DFT results

formula, space group, case, method, remark, density of states within about 0.4 eV of the Fermi energy [states/eV per atom]
sodium aluminum germanide NaAlGe, #129, "Hf on the Na site, 25% Hf", revPBE, -, 0.441
tantalum silicide Ta2Si, #140, "neutral vacancy on the Ta sublattice, 24-atom cell", WC, -, 0.580
nickel iridium germanide NiIrGe, #129, -, DFT-PBE, "doubtful: the average over energy may be far from the value at the Fermi level itself, and can even change the other way", 0.848
gallium aluminum antimonide GaAlSb2, #12, "neutral Ga-on-Sb antisite defect, 32-atom cell", DFT (r2SCAN), -, 0.365
GeSiCSn, #186, "neutral Si-on-Sn antisite defect, 32-atom cell", MS2, -, 0.066
TaSeTe, #160, "Bi on the Se site, 14.3% Bi", rev-vdW-DF2, -, 0.541
calcium copper phosphide CaCuP, #194, "neutral vacancy on the Ca sublattice, 24-atom cell", DFT-PBEsol, -, 0.222
Al-Cu compound Al2Cu, #164, -, DFT-PBEsol, -, 0.255